Relaxed structures from a DFT study of Ga on Al's site next to interstitial O in Al2O3 (R-3c)

They can include metastable forms, forms that only their symmetry keeps from distorting, and reference structures, such as a clean host or a free molecule. Many lattices were held, and may come from another functional. Learned potentials proposed many of the starting structures, and made any amorphous part.

A supercell with the defect (75 Al, 1 Ga and 115 O atoms, charge -1, net moment 1 μB), relaxed in HSE06:
191
Lattice="4.7596 10.9917 -4.3321 7.1393 -9.6178 -4.3321 -11.8989 -1.374 -4.3321" pbc="T T T"
Al -0.002 0.005 -11.068
Al -0.004 -2.744 -10.598
Al -2.383 1.38 -10.585
Al 2.38 1.374 -10.583
O -0.915 -4.133 -9.768
O -3.106 -2.867 -9.758
O 1.655 -2.865 -9.762
O -0.727 -1.259 -9.752
O 4.027 -1.268 -9.754
O 1.463 0 -9.75
O -3.109 -5.38 -9.745
O -3.303 0 -9.746
O 6.197 -0.013 -9.745
O -0.725 1.268 -9.747
O 4.028 1.259 -9.744
O -3.109 2.871 -9.74
O 1.652 2.859 -9.736
O -0.919 4.131 -9.737
O -3.112 5.39 -9.749
O 8.676 1.233 -9.604
Al -4.76 -5.481 -8.902
Al 0.004 -5.499 -8.916
Al -2.384 -1.383 -8.872
Al 2.384 -1.379 -8.917
Al 7.143 -1.377 -8.907
Al -0.004 2.748 -8.899
Al 4.764 2.741 -8.902
Al -4.765 2.75 -8.909
Al -2.383 6.873 -8.907
Al -4.75 -8.218 -8.372
Al -2.38 -4.13 -8.436
Al 2.4 -4.131 -8.438
Al -4.762 0.002 -8.427
Al 0.006 -0.006 -8.431
Al 4.764 -0.006 -8.424
Al 9.495 0 -8.437
Al -2.385 4.125 -8.422
Al 2.378 4.103 -8.418
Al -4.759 8.248 -8.425
O -1.647 -8.35 -7.574
O 0.729 -6.761 -7.581
O -4.023 -6.744 -7.564
O -6.216 -5.488 -7.573
O -1.453 -5.504 -7.588
O 3.303 -5.494 -7.577
O 0.749 -4.26 -7.606
O -4.03 -4.233 -7.578
O 5.493 -4.214 -7.586
O -1.627 -2.672 -7.641
O -6.419 -2.634 -7.578
O 3.126 -2.645 -7.593
O 7.868 -2.644 -7.584
O -3.866 -1.394 -7.624
O 0.961 -1.393 -7.632
O 5.68 -1.378 -7.583
O 10.44 -1.371 -7.589
O -6.418 -0.109 -7.58
O -1.643 -0.081 -7.603
O 3.12 -0.117 -7.582
O 7.857 -0.134 -7.555
O -4.049 1.518 -7.617
O 0.732 1.478 -7.577
O 5.492 1.483 -7.584
O 10.251 1.485 -7.575
O 3.304 2.735 -7.578
O -6.228 2.757 -7.585
O -1.459 2.754 -7.581
O 8.06 2.766 -7.553
O -4.037 4.024 -7.588
O 0.728 4.001 -7.576
O 5.488 4.006 -7.582
O -6.411 5.613 -7.592
O -1.654 5.608 -7.581
O 3.107 5.571 -7.576
O -3.84 6.871 -7.587
O 0.917 6.855 -7.576
O -6.411 8.139 -7.587
O -1.656 8.128 -7.581
O -4.028 9.729 -7.58
O -3.813 -9.605 -7.547
O -6.413 -8.338 -7.548
Al 0.025 -2.791 -6.821
Al -7.14 -6.864 -6.73
Al -2.372 -6.865 -6.73
Al 2.387 -6.878 -6.742
Al -4.756 -2.738 -6.744
Al 4.769 -2.747 -6.739
Al 9.517 -2.741 -6.744
Al -7.144 1.379 -6.74
Al -2.408 1.395 -6.745
Al 2.385 1.361 -6.737
Al 7.145 1.373 -6.737
Al -4.764 5.499 -6.746
Al 0 5.489 -6.735
Al 4.758 5.49 -6.741
Al -2.383 9.616 -6.738
Al 0.009 -5.518 -6.26
Al 4.774 -5.494 -6.263
Al -7.145 -1.375 -6.257
Al 2.389 -1.399 -6.271
Al 7.142 -1.367 -6.256
Al -0.005 2.74 -6.252
Al 4.759 2.743 -6.257
Al -9.518 2.757 -6.259
Al -4.759 2.75 -6.26
Al -2.377 6.867 -6.259
Al 2.379 6.873 -6.255
Al 7.135 6.872 -6.263
Al 2.378 -9.63 -6.238
Al -4.758 -5.488 -6.25
Ga -2.343 -1.332 -6.118
O -0.522 -1.588 -5.59
O -3.274 0.225 -5.542
O 1.645 -8.132 -5.413
O -0.92 -6.883 -5.415
O 3.853 -6.88 -5.418
O -3.106 -5.617 -5.41
O 1.663 -5.624 -5.417
O 6.419 -5.578 -5.407
O -0.718 -4.051 -5.425
O -5.494 -4.009 -5.413
O 4.051 -4.016 -5.411
O -3.317 -2.79 -5.389
O 1.518 -2.797 -5.432
O -8.069 -2.746 -5.415
O 6.221 -2.736 -5.409
O -10.242 -1.477 -5.404
O -5.496 -1.49 -5.413
O 4.034 -1.488 -5.416
O -7.874 0.112 -5.415
O 1.668 0.1 -5.427
O 6.397 0.116 -5.42
O -10.413 1.397 -5.406
O -5.715 1.393 -5.419
O -0.925 1.372 -5.413
O 3.835 1.373 -5.413
O -7.874 2.642 -5.418
O 1.647 2.627 -5.41
O 6.402 2.637 -5.417
O -3.109 2.664 -5.422
O -5.486 4.233 -5.424
O -0.722 4.238 -5.421
O 4.029 4.227 -5.414
O -3.298 5.496 -5.419
O 1.46 5.49 -5.414
O 6.216 5.496 -5.421
O 4.032 6.748 -5.413
O -0.728 6.757 -5.418
O 1.65 8.349 -5.42
O 6.404 8.361 -5.423
O 3.837 9.614 -5.423
O 6.508 -8.053 -5.256
Al 4.771 -8.258 -4.576
Al -2.361 -4.153 -4.556
Al 2.403 -4.142 -4.577
Al 0.016 -0.062 -4.64
Al -9.517 0.015 -4.562
Al -4.798 0.019 -4.573
Al 4.756 0.001 -4.573
Al -2.371 4.118 -4.572
Al 2.379 4.118 -4.572
Al 4.75 8.246 -4.58
Al 2.386 -6.881 -4.09
Al -4.761 -2.752 -4.079
Al 0.021 -2.775 -4.129
Al 4.759 -2.745 -4.089
Al -7.147 1.381 -4.092
Al 2.363 1.372 -4.085
Al 0.002 5.494 -4.091
Al 4.755 5.499 -4.095
O -1.66 -0.589 -4.05
Al -2.359 1.337 -4.045
O 3.113 -5.385 -3.252
O 0.931 -4.134 -3.254
O 0.704 -1.257 -3.257
O -4.063 1.261 -3.261
O -1.636 2.919 -3.259
O 3.105 2.857 -3.252
O 3.106 5.385 -3.252
O -1.628 -2.939 -3.245
O 3.11 -2.859 -3.244
O -4.057 -1.259 -3.233
O -6.236 0.001 -3.25
O 3.29 -0.001 -3.249
O 0.704 1.25 -3.241
O 0.926 4.122 -3.246
Al -2.336 -1.337 -2.485
O -1.647 0.515 -2.548
Al 2.36 -1.373 -2.414
Al 0.001 2.76 -2.38
Al 0.004 0.059 -1.85
